| Crystal | Case | Theory | Remark | Smallest bond length d(Mo–Mo) [Å] | Maximum Mo–Mo bond length [Å] | Interatomic distance of the Mo-C bond (substrate to adsorbate) [Å] |
|---|---|---|---|---|---|---|
| bare Mo(110) slab | surface Mo atom (bonded to 10 Mo, and to C of the adsorbate; level with the adsorbate-free surface's top heavy atom; one of 2 alike) beside reacted GaEt3 (split into C4H10Ga (on Mo) and C2H5 (on Mo)), adsorbed at a surface density of 0.89 × 10¹⁴ per cm² | r²SCAN+rVV10 | other products may be lower | 2.67 | 3.12 | 2.46 |